Relaxed structures from a DFT study of a Ga dangling bond (backed by three As) near the interface of Al2O3 on In0.5Ga0.5As(110)

They can include metastable forms and reference structures, such as a clean host or a free molecule. Learned potentials proposed many of the starting structures, and made any amorphous part.

A reaction's end (Al60As54Ga30H5In24O91, net moment 1 μB), relaxed in r2SCAN:
264
Lattice="11.849 0 0 0 12.4576 0 0.4713 -0.3127 30.4117" pbc="T T T"
As 1.662 4.138 0.105
As 1.622 8.244 0.161
As 7.345 8.277 0.165
As 1.636 12.453 0.29
As 7.812 4.163 0.432
Ga 3.095 6.208 0.461
Ga 9.065 1.916 0.643
Ga 8.881 6.473 0.659
Ga 8.919 10.04 0.725
Ga 2.78 2.111 0.825
Ga 2.737 10.308 0.779
As 7.72 12.291 0.781
H 8.538 12.322 2.057
In 0.224 4.138 2.319
In 0.275 8.228 2.418
In 6.111 4.179 2.489
As 10.438 6.208 2.539
In 6.049 8.224 2.452
In 0.167 12.365 2.474
As 10.491 2.04 2.615
As 4.458 2.125 2.597
As 4.428 6.176 2.561
As 10.445 10.248 2.626
As 4.396 10.268 2.583
In 5.843 12.403 2.672
As 1.694 4.124 4.544
Ga 9.011 2.026 4.632
As 7.668 4.11 4.605
Ga 3.124 6.158 4.637
Ga 9.041 6.189 4.617
As 1.742 8.223 4.601
As 7.637 8.245 4.565
Ga 8.997 10.317 4.64
As 1.729 12.401 4.601
As 7.612 12.406 4.64
Ga 3.063 2.058 4.663
Ga 3.068 10.312 4.67
In 0.12 4.097 6.643
In 0.127 -0.051 6.675
In 6.05 -0.044 6.742
As 4.447 2.03 6.722
As 10.374 2.016 6.702
In 6.072 4.093 6.7
As 4.466 6.158 6.705
As 10.371 6.169 6.703
In 0.116 8.243 6.654
In 6.062 8.234 6.667
As 4.471 10.32 6.698
As 10.374 10.328 6.689
As 1.705 4.099 8.748
Ga 3.08 6.166 8.746
As 1.715 8.245 8.741
Ga 3.082 10.318 8.739
Ga 9.012 10.324 8.75
As 1.724 -0.056 8.76
As 7.662 -0.05 8.799
Ga 3.077 2.033 8.79
Ga 9.031 2.023 8.79
As 7.657 4.085 8.797
Ga 9.018 6.164 8.786
As 7.658 8.24 8.755
In 11.979 -0.057 10.84
As 4.462 6.148 10.796
In 6.059 8.218 10.831
In 11.972 8.24 10.826
As 4.487 10.313 10.77
As 10.371 10.32 10.809
In 6.042 -0.036 10.857
As 4.442 2.022 10.873
As 10.382 2.023 10.876
In 6.07 4.081 10.891
In 11.989 4.086 10.857
As 10.378 6.157 10.874
Ga 3.117 6.144 12.848
Ga 3.144 10.298 12.816
Ga 8.939 10.329 12.818
As 1.76 -0.098 12.911
As 7.636 -0.016 12.93
As 1.761 4.074 12.934
As 1.762 8.23 12.881
As 7.623 8.226 12.938
Ga 3.121 1.998 12.978
Ga 9.014 2.043 12.959
As 7.622 4.107 13.024
Ga 9.016 6.168 12.957
In 11.823 -0.113 14.821
As 10.277 10.261 14.845
As 4.629 10.398 14.824
In 11.956 8.297 14.913
As 10.424 2.031 15.03
In 12.046 4.069 15.029
As 10.446 6.147 15.021
As 4.399 6.152 14.953
In 6.028 8.183 15.037
As 4.462 2.002 15.123
In 6.284 0.038 15.179
In 6.039 4.079 15.159
Ga 2.816 10.377 16.381
Ga 2.655 6.461 16.655
As 1.582 -0.028 16.933
Ga 8.909 10.212 16.895
Ga 2.799 2.101 16.973
As 7.951 3.784 17.036
Ga 9.043 5.984 17.051
As 1.449 8.543 17.149
As 7.584 8.027 17.169
As 7.809 -0.076 17.323
As 1.506 4.309 17.302
Ga 9.646 1.753 17.418
H 5.712 11.611 17.955
O 4.767 11.477 18.244
H 4.414 -0.061 18.293
H 7.18 3.973 18.328
O 3.559 6.624 18.334
O 10.314 9.993 18.283
O 10.933 2.843 18.502
O 3.428 1.381 18.917
O 9.98 5.535 18.902
O 10.453 0.521 19.038
O 4.963 4.045 19.149
Al 11.373 4.468 19.168
Al 10.935 11.355 19.211
Al 2.05 0.119 19.327
Al 3.768 5.263 19.406
O 5.114 9.045 19.481
Al 3.842 7.837 19.584
Al 7.024 8.442 19.598
Al 9.725 9.091 19.718
O 8.044 9.867 19.68
O 0.742 11.181 19.739
O 8.746 7.651 19.889
Al 11.184 1.843 20.011
Al 4.023 2.653 20.007
Al 4.853 10.696 20.138
O 2.751 4.054 20.234
O 3.136 11.263 20.222
O 6.365 11.564 20.2
O 1.115 1.361 20.302
Al 8.982 6.02 20.282
O 2.263 8.339 20.35
O 5.95 2.277 20.399
Al 6.235 4 20.401
O 0.688 5.674 20.417
O 4.493 6.486 20.528
Al 1.846 10.085 20.533
O 7.326 5.385 20.555
O 11.276 8.535 20.657
O 10.926 3.604 20.797
O 10.054 10.743 20.766
Al 8.104 11.178 20.801
Al 6.373 0.689 20.851
Al 0.765 7.375 20.914
O 8.103 0.53 21.143
O 6.635 7.958 21.353
Al 1.654 4.589 21.516
Al 5.916 6.314 21.603
O 10.699 1.175 21.718
O 3.545 2.154 21.701
Al 1.862 1.775 21.838
O 5.422 4.479 21.919
O 9.803 5.929 21.905
Al 11.161 9.944 21.979
O 4.941 10.213 22.013
O 5.226 0.438 22.096
O 1.167 9.953 22.157
Al 9.047 1.402 22.278
Al 10.19 4.2 22.293
O 7.763 10.449 22.416
Al 6.395 9.279 22.503
O 8.742 3.128 22.647
O 1.134 3.187 22.559
O 2.615 5.432 22.723
O 0.55 7.057 22.717
O 1.424 0.481 22.992
Al 4.81 1.973 23.037
Al 10.612 7.142 23.029
Al 11.48 0.402 23.097
O 5.193 6.578 23.18
O 10.407 8.869 23.179
Al 4.74 11.585 23.201
O 11.024 11.226 23.308
Al 4.315 5.018 23.351
O 8.938 0.412 23.742
Al 1.956 9.656 23.717
O 11.125 4.38 23.763
O 2.875 8.168 23.816
O 6.438 1.948 23.916
Al 1.952 6.608 23.928
Al 7.941 11.358 23.966
Al 7.582 3.279 24.141
O 4.264 3.415 24.078
O 6.092 8.751 24.148
O 3.211 10.871 24.137
O 4.083 0.719 24.183
O 6.236 11.661 24.174
Al 0.459 2.987 24.346
O 11.177 1.544 24.4
Al 4.513 7.65 24.396
Al 2.346 0.564 24.522
Al 10.702 10.018 24.606
O 6.926 4.748 24.659
O 10.125 6.715 24.653
O 3.584 6.024 24.916
O 0.685 9.666 24.913
O 2.058 2.234 24.99
O 8.847 10.238 24.967
Al 5.964 0.616 25.296
Al 9.488 1.252 25.26
Al 11.229 5.332 25.302
O 8.811 2.897 25.373
O 0.9 6.395 25.407
Al 3.688 2.791 25.618
O 12.088 3.836 25.903
Al 6.544 8.528 25.867
O 7.701 0.433 25.973
Al 3.333 11.016 25.973
O 2.056 -0.217 26.062
O 7.512 7.027 26.056
O 4.814 8.183 26.118
Al 9.262 7.035 26.178
Al 6.847 5.32 26.287
O 4.939 11.483 26.311
O 5.015 1.802 26.359
O 10.764 10.319 26.373
Al 3.773 5.612 26.65
O 2.985 3.992 26.768
O 10.178 5.643 26.786
O 2.521 9.702 26.821
Al 0.649 9.947 26.77
Al 8.973 10.094 26.796
O 10.072 1.395 26.906
O 7.122 9.821 26.919
O 5.367 5.44 27.075
Al 8.977 3.053 27.172
Al 1.177 6.824 27.157
Al 1.32 3.671 27.312
O 9.441 8.371 27.306
O 2.897 6.964 27.44
O 7.727 4.32 27.488
Al 3.737 8.563 27.52
O 12.141 8.282 27.586
Al 7.918 0.338 27.741
Al 5.756 10.739 27.703
O 0.943 1.96 27.834
Al 1.761 0.303 27.855
O 0.73 5.286 27.971
O 0.495 11.442 27.965
O 9.069 11.458 27.991
Al 4.966 1.219 28.106
O 6.279 -0.122 28.318
O 3.401 0.555 28.253
Al 11.086 1.844 28.255
O 8.017 1.996 28.273
O 10.403 3.497 28.326
Al 10.845 5.207 28.374
O 4.728 9.59 28.484
Al 10.664 8.255 28.635
Al 10.722 11.473 28.794
Al 6.94 3.336 28.864
O 5.417 2.585 29.048
O 10.507 6.61 29.365
O 10.705 0.693 29.511
O 10.584 9.81 29.502
H 4.643 5.908 29.731

A reaction's end (Al60As54Ga30H5In24O91, net moment 1 μB), relaxed in r2SCAN:
264
Lattice="11.849 0 0 0 12.4576 0 0.4713 -0.3127 30.4117" pbc="T T T"
As 1.677 4.145 0.126
As 1.645 8.247 0.18
As 7.359 8.273 0.194
As 1.652 12.452 0.3
As 7.814 4.148 0.422
Ga 3.116 6.211 0.479
Ga 9.072 1.904 0.644
Ga 8.894 6.461 0.664
Ga 8.943 10.034 0.734
Ga 2.793 2.115 0.838
Ga 2.751 10.313 0.805
As 7.731 12.285 0.801
H 8.545 12.302 2.079
In 0.247 4.147 2.338
In 0.295 8.236 2.433
In 6.139 4.186 2.503
In 6.075 8.233 2.485
In 0.196 12.378 2.489
As 10.507 2.049 2.616
As 4.477 2.14 2.615
As 4.454 6.184 2.579
As 10.456 6.215 2.552
As 4.422 10.279 2.605
As 10.47 10.261 2.636
In 5.862 12.419 2.702
As 1.759 -0.032 4.62
Ga 9.037 2.045 4.644
As 1.718 4.146 4.565
As 7.698 4.133 4.62
Ga 9.071 6.212 4.639
As 1.766 8.244 4.619
As 7.667 8.267 4.596
As 7.637 -0.03 4.665
Ga 3.092 2.084 4.687
Ga 3.152 6.181 4.657
Ga 3.096 10.332 4.69
Ga 9.028 10.34 4.655
In 0.164 -0.016 6.696
As 10.404 2.049 6.716
As 4.481 2.068 6.747
In 0.152 4.131 6.668
In 6.106 4.13 6.719
As 4.496 6.193 6.725
As 10.406 6.206 6.729
In 0.153 8.279 6.683
In 6.096 8.267 6.704
As 4.5 10.35 6.721
As 10.408 10.364 6.704
In 6.077 -0.012 6.77
As 1.766 -0.011 8.777
As 7.688 -0.01 8.829
Ga 3.114 2.082 8.821
Ga 9.057 2.06 8.805
As 1.739 4.146 8.77
As 7.699 4.136 8.812
Ga 3.118 6.216 8.771
Ga 9.061 6.215 8.821
As 1.746 8.29 8.774
As 7.696 8.285 8.795
Ga 3.122 10.359 8.77
Ga 9.05 10.37 8.769
As 4.498 6.213 10.821
As 4.532 10.36 10.799
As 10.405 10.374 10.826
In 0.173 -0.008 10.858
In 6.075 0.019 10.899
As 4.492 2.093 10.899
As 10.414 2.069 10.884
In 12.013 4.134 10.871
In 6.114 4.153 10.905
As 10.419 6.218 10.916
In 0.17 8.303 10.877
In 6.113 8.274 10.89
Ga 8.99 10.412 12.848
As 1.854 -0.029 12.887
As 1.772 4.126 12.944
Ga 3.118 6.193 12.853
As 1.795 8.3 12.938
Ga 3.215 10.354 12.864
As 7.67 0.054 12.971
Ga 3.171 2.072 13.005
Ga 9.05 2.102 12.967
As 7.667 4.176 13.036
Ga 9.067 6.239 13.014
As 7.677 8.29 13.012
In 11.959 0.005 14.806
As 10.394 10.417 14.815
As 4.71 10.464 14.853
As 10.499 2.113 14.989
In 12.065 4.183 15.048
As 4.37 6.168 14.953
In 5.998 8.195 15.05
In 12.041 8.438 15.028
In 6.037 4.118 15.135
As 10.477 6.282 15.091
In 6.342 0.119 15.245
As 4.473 2.041 15.163
Ga 2.664 6.504 16.714
Ga 3.151 10.519 16.69
Ga 9.03 10.508 16.835
As 1.618 -0.019 16.933
H 8.118 9.153 16.857
As 7.953 3.736 16.981
Ga 2.822 2.089 17.055
Ga 9.038 5.898 17.071
As 1.586 8.648 17.199
Ga 9.662 1.81 17.332
As 1.514 4.323 17.32
As 7.139 7.424 17.33
As 7.855 0.091 17.421
H 5.306 11.245 17.675
O 4.472 11.013 18.108
H 7.208 3.902 18.295
O 10.323 10.02 18.25
O 3.561 6.611 18.384
O 10.889 2.841 18.471
O 3.376 1.463 18.914
O 9.965 5.516 18.885
O 10.465 0.511 19.023
Al 11.371 4.459 19.148
O 4.961 4.046 19.158
Al 10.938 11.355 19.217
Al 2.083 0.135 19.317
Al 3.767 5.251 19.442
Al 6.992 8.367 19.64
O 5.139 8.943 19.568
O 7.982 9.824 19.579
Al 3.833 7.799 19.657
Al 9.695 9.095 19.656
O 0.732 11.179 19.749
O 8.75 7.642 19.876
Al 4.79 10.664 19.942
Al 11.171 1.827 19.987
Al 4.013 2.664 20.023
O 6.276 11.562 20.056
O 1.095 1.357 20.294
O 2.739 4.054 20.253
Al 8.974 6.01 20.272
O 3.114 11.282 20.251
O 5.929 2.271 20.398
Al 6.232 3.983 20.406
O 0.667 5.671 20.408
O 2.257 8.335 20.388
Al 1.835 10.091 20.545
O 7.333 5.35 20.563
O 4.472 6.445 20.595
O 11.255 8.528 20.625
O 9.995 10.71 20.726
Al 8.023 11.142 20.705
Al 6.312 0.656 20.774
O 10.929 3.588 20.77
Al 0.744 7.376 20.905
O 8.042 0.482 21.095
O 6.665 7.895 21.402
Al 1.62 4.583 21.515
Al 5.919 6.272 21.642
O 10.655 1.161 21.692
O 3.528 2.136 21.703
Al 1.842 1.764 21.826
O 5.426 4.445 21.938
O 9.794 5.9 21.887
Al 11.118 9.923 21.943
O 4.91 10.19 21.989
O 5.23 0.423 22.077
Al 8.991 1.358 22.231
O 1.125 9.937 22.152
Al 10.17 4.165 22.267
O 7.708 10.43 22.343
Al 6.341 9.256 22.482
O 8.715 3.095 22.61
O 1.109 3.173 22.553
O 2.584 5.415 22.725
O 0.523 7.043 22.708
O 1.392 0.467 22.972
Al 4.805 1.952 23.021
Al 10.585 7.123 23.01
Al 11.446 0.387 23.066
O 5.179 6.541 23.211
O 10.376 8.85 23.157
Al 4.727 11.558 23.153
O 10.981 11.211 23.273
Al 4.28 4.994 23.351
O 8.893 0.388 23.711
O 11.089 4.352 23.746
Al 1.925 9.642 23.7
O 2.847 8.155 23.814
O 6.42 1.933 23.914
Al 1.922 6.595 23.924
Al 7.911 11.322 23.896
Al 7.569 3.259 24.117
O 4.244 3.393 24.076
O 6.057 8.739 24.14
O 3.172 10.868 24.117
O 4.07 0.701 24.165
O 6.215 11.636 24.156
Al 0.428 2.955 24.329
O 11.143 1.515 24.382
Al 4.482 7.633 24.395
Al 2.331 0.531 24.493
O 6.936 4.734 24.646
O 10.094 6.695 24.634
Al 10.674 10.007 24.577
O 3.539 6.009 24.917
O 0.655 9.655 24.898
O 8.817 10.226 24.934
O 2.03 2.201 24.98
Al 9.449 1.22 25.238
Al 5.945 0.596 25.272
Al 11.195 5.312 25.279
O 8.794 2.875 25.353
O 0.863 6.378 25.399
Al 3.661 2.759 25.604
O 12.057 3.816 25.882
Al 6.516 8.512 25.852
Al 3.308 10.992 25.95
O 2.034 -0.236 26.044
O 7.677 0.429 25.969
O 7.485 7.011 26.051
O 4.788 8.162 26.116
Al 9.235 7.022 26.159
Al 6.826 5.299 26.271
O 4.911 11.458 26.301
O 4.99 1.775 26.35
O 10.734 10.313 26.351
Al 3.745 5.59 26.642
O 2.96 3.966 26.757
O 10.153 5.632 26.771
O 2.493 9.684 26.808
Al 0.621 9.935 26.752
Al 8.944 10.086 26.768
O 10.049 1.373 26.887
O 7.099 9.805 26.905
O 5.343 5.411 27.056
Al 1.15 6.805 27.144
Al 8.951 3.026 27.151
Al 1.292 3.653 27.279
O 9.418 8.361 27.287
O 2.869 6.943 27.44
O 7.702 4.293 27.478
Al 3.709 8.546 27.511
O 12.118 8.267 27.579
Al 7.889 0.319 27.731
Al 5.73 10.717 27.689
Al 1.737 0.296 27.815
O 0.918 1.951 27.824
O 0.706 5.261 27.959
O 0.47 11.438 27.955
O 9.043 11.44 27.982
Al 4.94 1.197 28.093
O 3.368 0.547 28.248
Al 11.058 1.828 28.235
O 6.253 -0.144 28.311
O 8.005 1.973 28.276
O 10.376 3.48 28.309
Al 10.818 5.189 28.355
O 4.703 9.57 28.478
Al 10.635 8.242 28.618
Al 10.695 11.463 28.78
Al 6.924 3.31 28.854
O 5.403 2.557 29.048
O 10.488 6.594 29.354
O 10.68 0.688 29.506
O 10.57 9.798 29.494
H 4.668 5.908 29.752

A reaction's end (Al60As54Ga30H5In24O91, net moment 1 μB), relaxed in r2SCAN:
264
Lattice="11.849 0 0 0 12.4576 0 0.4713 -0.3127 30.4117" pbc="T T T"
As 1.663 4.132 0.106
As 1.623 8.235 0.165
As 7.347 8.271 0.171
As 1.635 12.442 0.293
As 7.812 4.154 0.427
Ga 3.098 6.202 0.462
Ga 9.064 1.908 0.638
Ga 8.883 6.467 0.661
Ga 8.924 10.035 0.725
Ga 2.777 2.103 0.824
Ga 2.737 10.3 0.783
As 7.721 12.287 0.785
H 8.534 12.308 2.064
In 0.228 4.134 2.319
In 0.276 8.223 2.42
In 6.117 4.172 2.491
As 10.44 6.202 2.543
In 6.054 8.217 2.458
In 0.17 12.361 2.477
As 10.493 2.036 2.607
As 4.459 2.122 2.599
As 4.433 6.169 2.56
As 10.448 10.245 2.626
As 4.401 10.262 2.582
In 5.842 12.4 2.676
As 1.698 4.122 4.544
Ga 9.014 2.02 4.625
As 7.673 4.106 4.606
Ga 3.13 6.156 4.637
Ga 9.046 6.184 4.622
As 1.744 8.219 4.601
As 7.645 8.241 4.567
Ga 9.003 10.315 4.64
As 1.736 12.399 4.602
As 7.614 12.402 4.64
Ga 3.067 2.058 4.668
Ga 3.072 10.307 4.668
In 0.127 4.095 6.646
In 0.139 -0.049 6.678
In 6.049 -0.046 6.738
As 4.452 2.032 6.727
As 10.38 2.015 6.691
In 6.076 4.094 6.701
As 4.47 6.159 6.704
As 10.378 6.168 6.709
In 0.124 8.242 6.659
In 6.069 8.233 6.669
As 4.474 10.316 6.695
As 10.385 10.33 6.686
As 1.713 4.1 8.749
Ga 3.087 6.169 8.748
As 1.719 8.246 8.746
Ga 3.092 10.318 8.741
Ga 9.02 10.33 8.745
As 1.737 -0.054 8.761
As 7.666 -0.048 8.788
Ga 3.088 2.037 8.803
Ga 9.038 2.023 8.779
As 7.66 4.083 8.796
Ga 9.018 6.163 8.791
As 7.667 8.245 8.755
In 6.054 -0.034 10.85
In 11.991 -0.044 10.842
As 4.473 6.152 10.794
In 6.063 8.226 10.829
In 11.964 8.243 10.827
As 4.489 10.32 10.773
As 10.381 10.335 10.799
As 4.455 2.029 10.888
As 10.386 2.026 10.862
In 6.085 4.09 10.901
In 11.995 4.086 10.858
As 10.382 6.156 10.874
Ga 3.125 6.163 12.845
Ga 3.115 10.295 12.805
Ga 8.953 10.334 12.809
As 1.764 -0.084 12.914
As 7.652 -0.005 12.92
As 1.767 4.091 12.929
As 1.75 8.229 12.871
As 7.645 8.23 12.925
Ga 3.118 2.016 12.991
Ga 9.034 2.06 12.962
As 7.637 4.119 13.033
Ga 9.04 6.175 12.972
As 4.564 10.344 14.8
As 10.323 10.252 14.814
In 11.851 -0.096 14.85
As 4.398 6.187 14.948
In 6.111 -0.001 15.041
As 10.435 2.046 15.028
In 12.066 4.082 15.036
As 10.487 6.178 15.026
In 6.056 8.192 15.018
In 12.043 8.327 14.975
As 4.447 2.056 15.138
In 6.045 4.127 15.165
Ga 2.685 6.513 16.686
Ga 3.063 10.484 16.687
Ga 8.954 10.057 16.839
As 7.982 -0.125 16.92
As 1.59 -0.009 16.939
Ga 2.807 2.105 17.038
As 7.958 3.755 17.021
Ga 9.058 5.942 17.029
As 7.587 7.965 17.175
As 1.518 8.604 17.194
As 1.546 4.355 17.29
Ga 9.774 1.867 17.486
H 5.296 10.99 17.568
O 4.465 10.973 18.063
H 7.122 12.268 18.157
H 7.198 3.981 18.317
O 10.302 10.008 18.277
O 3.596 6.632 18.364
O 11.119 2.868 18.541
O 3.377 1.476 18.911
O 9.999 5.524 18.9
O 10.443 0.554 19.067
O 4.966 4.059 19.165
Al 11.432 4.51 19.207
Al 10.934 11.379 19.202
Al 2.094 0.152 19.314
Al 3.767 5.266 19.427
O 5.179 8.952 19.543
Al 3.857 7.815 19.641
Al 7.027 8.412 19.625
Al 9.721 9.106 19.716
O 8.015 9.869 19.652
O 0.731 11.183 19.739
O 8.758 7.655 19.886
Al 4.815 10.684 19.905
Al 11.224 1.857 20.048
Al 4.018 2.677 20.02
O 6.296 11.612 20.032
O 3.134 11.29 20.22
O 1.126 1.339 20.342
O 2.746 4.068 20.258
Al 8.993 6.018 20.273
O 5.948 2.281 20.39
Al 6.242 3.999 20.408
O 0.689 5.681 20.426
O 2.278 8.351 20.376
O 7.339 5.376 20.548
Al 1.849 10.108 20.534
O 4.484 6.46 20.583
O 11.273 8.54 20.653
Al 6.319 0.677 20.814
O 10.922 3.615 20.821
O 10.03 10.742 20.752
Al 8.067 11.171 20.778
Al 0.769 7.392 20.917
O 8.056 0.508 21.118
O 6.678 7.92 21.391
Al 1.648 4.589 21.539
Al 5.931 6.296 21.634
O 10.677 1.177 21.724
O 3.554 2.16 21.713
Al 1.876 1.769 21.861
O 5.449 4.466 21.945
O 9.797 5.929 21.906
Al 11.155 9.953 21.965
O 4.938 10.21 21.974
O 5.23 0.433 22.098
O 1.158 9.96 22.154
Al 9.012 1.385 22.255
Al 10.165 4.197 22.304
O 7.725 10.456 22.386
Al 6.36 9.271 22.486
O 8.718 3.116 22.639
O 1.134 3.182 22.576
O 2.61 5.429 22.74
O 0.546 7.057 22.717
O 1.416 0.479 23.009
Al 4.813 1.965 23.046
Al 10.606 7.146 23.023
Al 11.47 0.406 23.097
O 5.195 6.566 23.205
O 10.401 8.874 23.167
Al 4.736 11.559 23.164
O 11.009 11.23 23.298
Al 4.313 5.011 23.365
O 8.912 0.405 23.727
Al 1.948 9.655 23.71
O 11.107 4.373 23.77
O 2.866 8.166 23.82
O 6.429 1.94 23.926
Al 1.946 6.607 23.938
Al 7.918 11.349 23.947
Al 7.567 3.272 24.139
O 4.258 3.41 24.09
O 6.074 8.757 24.145
O 3.207 10.863 24.131
O 4.078 0.714 24.186
O 6.216 11.646 24.172
O 11.161 1.537 24.407
Al 0.445 2.978 24.354
Al 4.503 7.651 24.402
Al 2.344 0.561 24.531
O 10.12 6.72 24.649
Al 10.693 10.021 24.594
O 6.924 4.745 24.663
O 3.572 6.025 24.929
O 0.677 9.669 24.907
O 2.048 2.228 25.007
O 8.833 10.236 24.953
Al 5.94 0.598 25.294
Al 9.464 1.241 25.252
Al 11.22 5.333 25.3
O 8.799 2.89 25.369
O 0.89 6.395 25.412
Al 3.68 2.787 25.627
O 12.078 3.837 25.906
Al 6.535 8.532 25.858
O 7.687 0.425 25.97
Al 3.329 11.002 25.962
O 2.055 -0.228 26.066
O 7.503 7.029 26.051
O 4.806 8.184 26.123
Al 9.252 7.038 26.17
Al 6.84 5.321 26.287
O 4.928 11.482 26.318
O 5.004 1.795 26.366
O 10.752 10.321 26.363
Al 3.766 5.61 26.659
O 2.978 3.99 26.778
O 10.167 5.646 26.782
O 2.511 9.697 26.82
Al 0.639 9.948 26.763
Al 8.962 10.096 26.785
O 10.055 1.387 26.901
O 7.113 9.821 26.916
O 5.362 5.439 27.08
Al 8.964 3.046 27.164
Al 1.169 6.823 27.161
Al 1.312 3.668 27.312
O 9.431 8.373 27.3
O 2.889 6.962 27.449
O 7.72 4.317 27.488
Al 3.728 8.562 27.523
O 12.132 8.282 27.586
Al 7.907 0.334 27.736
Al 5.748 10.735 27.706
Al 1.754 0.301 27.849
O 0.932 1.957 27.833
O 0.719 5.284 27.974
O 0.483 11.444 27.963
O 9.059 11.454 27.989
Al 4.957 1.216 28.11
Al 11.073 1.84 28.244
O 6.271 -0.126 28.323
O 3.388 0.564 28.268
O 8.007 1.992 28.272
O 10.391 3.494 28.319
Al 10.832 5.203 28.367
O 4.718 9.589 28.491
Al 10.652 8.253 28.63
Al 10.71 11.472 28.791
Al 6.932 3.333 28.86
O 5.411 2.581 29.056
O 10.496 6.606 29.363
O 10.691 0.697 29.509
O 10.577 9.808 29.501
H 4.647 5.904 29.734
